crystal	space group	method	bulk modulus [GPa]
bismuth niobium sulfide BiNb₂S₄	C2/m, No. 12	r²SCAN+rVV10	66
erbium nickel boride ErNi₂B₂	C2/c, No. 15	r2SCAN	178
K₂Hf₃Pd₉As₃P₄	P2₁/m, No. 11	r²SCAN+rVV10	118
Cu-Ag-Be compound Cu₃AgBe₄	P4/mmm, No. 123	r2SCAN	146